monoclinic bismuth disulfide (BiS$_{2}$) [C2/m, monoclinic]; PBE+D3(BJ); m$_{e}$*: 0.36 mₑ
Mo2Se3Te [P3m1], -0.5% uniaxial strain along [11-20]; vdW-DF-C09 (remark: doubtful); m$_{e}$*: 0.55 mₑ
trigonal YGa$_{2}$AlN$_{4}$ [P3m1, trigonal]; PBE; m$_{e}$*: 0.23 mₑ
monoclinic K$_{2}$S$_{2}$O$_{4}$ClF [Pm, monoclinic]; r2SCAN (remark: doubtful); m$_{e}$*: 0.48 mₑ
monoclinic lithium metathiogermanate (Li$_{2}$GeS$_{3}$) [Cc, monoclinic]; LDA; m$_{e}$*: 0.52 mₑ
cubic scandium sesquioxide, +1.12% shear strain between [001] and [110]; r2SCAN; m$_{e}$*: 1.15 mₑ
Sc3InAl2N6 [Amm2]; PBEsol; m$_{e}$*: 0.33 mₑ
orthorhombic GaAl$_{2}$PAs$_{2}$ [Imm2, orthorhombic], on the lattice of InAl2PAs2; PBE+D4; m$_{e}$*: 0.08 mₑ
monoclinic Zn$_{4}$SiS$_{6}$ [Cc, monoclinic]; AM05; m$_{e}$*: 0.24 mₑ
tetragonal zirconium orthogermanate (ZrGeO$_{4}$) [I$\bar{4}$m2, tetragonal], at 2 GPa; PBE; m$_{e}$*: 0.62 mₑ
Sn5MgO6 [P4mm], +0.8% biaxial strain in the (001) plane; PBE+D3(BJ); m$_{e}$*: 0.34 mₑ
trigonal Ge$_{3}$ZrSn$_{2}$O$_{9}$ [P$\bar{3}$m1, trigonal]; AM05; m$_{e}$*: 0.47 mₑ
tetragonal Ga$_{4}$AlAs$_{5}$ [I$\bar{4}$, tetragonal]; r2SCAN+rVV10; m$_{e}$*: 0.07 mₑ
NaCl-type potassium iodide, at 3 GPa; PBEsol; m$_{e}$*: 0.29 mₑ; vs observed: KI (Fm-3m) at ambient pressure: electron mass = 0.536 m_e (polaron mass, cyclotron resonance)
orthorhombic BaPO$_{2}$I [Cmcm, orthorhombic]; r2SCAN+D3(BJ); m$_{e}$*: 0.97 mₑ
W4Se5Te3 [Cm], +5.4% shear strain between [100] and [010]; PBE+D3(BJ) (remark: doubtful); m$_{e}$*: 0.43 mₑ
orthorhombic sodium lanthanum titanate (NaLaTi$_{2}$O$_{6}$) [Amm2, orthorhombic]; rSCAN (remark: doubtful); m$_{e}$*: 0.67 mₑ
Pb2InNbO6 [Amm2]; PBE; m$_{e}$*: 0.78 mₑ
NaCl-type lithium iodide; LDA; m$_{e}$*: 0.56 mₑ
cubic potassium hexachlorotellurate(IV) [Fm$\bar{3}$m, cubic], at 1 GPa; r2SCAN; m$_{e}$*: 0.51 mₑ
tetragonal Li$_{2}$PCl$_{5}$ [I4/m, tetragonal]; LDA (remark: doubtful); m$_{e}$*: 0.18 mₑ
triclinic MoTe$_{4}$Br [P$\bar{1}$, triclinic], at 1 GPa; PBE; m$_{e}$*: 0.39 mₑ
orthorhombic W$_{3}$MoSe$_{8}$ [Pmm2, orthorhombic], -1.5% biaxial strain in the (010) plane; optB88-vdW (remark: doubtful); m$_{e}$*: 0.76 mₑ
tetragonal Pb$_{5}$S$_{2}$Te$_{3}$ [I4/mmm, tetragonal]; PBEsol (remark: doubtful: the gap is so narrow that the bands may be inverted); m$_{e}$*: 0.14 mₑ
rhombohedral tetraaluminium tricarbide, +0.8% biaxial strain in the (0001) plane; PBE (remark: doubtful); m$_{e}$*: 0.35 mₑ
Sn2Ge2SSe3 [Pm]; LDA (remark: doubtful); m$_{e}$*: 0.22 mₑ
H$_{4}$MgCdO$_{4}$, 2D sheet; PBE; m$_{e}$*: 0.51 mₑ
trigonal AlGaN$_{2}$ [P3m1, trigonal]; PBE; m$_{e}$*: 0.23 mₑ
tetragonal Cs$_{2}$CaV$_{4}$O$_{12}$ [P4/mmm, tetragonal]; r2SCAN; m$_{e}$*: 2.27 mₑ
4H-zinc monosulfide [P6$_{3}$mc, hexagonal], +0.8% biaxial strain in the (10-10) plane; LDA; m$_{e}$*: 0.17 mₑ; vs observed: unstrained ZnS (hexagonal (C6v)): electron mass = 0.28 m_e (single crystal)
tetragonal hafnium germanate (HfGeO$_{4}$) [I4$_{1}$md, tetragonal]; PBEsol+U; m$_{e}$*: 0.32 mₑ
orthorhombic AsNbO$_{4}$ [Pna2$_{1}$, orthorhombic]; GLLB-SC; m$_{e}$*: 2.58 mₑ